Simulation summary

BiGe₂SbTe₅ (space group P3m1) by DFT-LDA => calculated band gap 0.2 eV